Simulation summary

Ga2Al3NP4 (Cm) (-1.5% biaxial strain in the (100) plane) was studied in HSE06@PBE, where its theoretical direct band gap equals 1.948 eV.
In2GeSiO7 (Cm) (under biaxial strain of +1.6% in the (100) plane) was studied in HSE06@PBE, where its theoretical direct band gap equals 4.167 eV.
Within GGA-PBEsol, ordered GaP0.4As0.4Sb0.2 (I-4m2) (+3.6% (001) biaxial strain, out-of-plane dimension fixed) (remark: doubtful: the gap is so narrow that the bands may be crossed or inverted) is found to have a theoretical direct band gap of 0.090 eV.
WZ AlAs (under biaxial strain of +1% in the (0001) plane) was studied in HSE06@PBE, where its theoretical direct band gap equals 2.235 eV. In the lab, unstrained AlAs (zinc blende, F-43m) shows a smallest direct gap of 3.03 eV (300 K).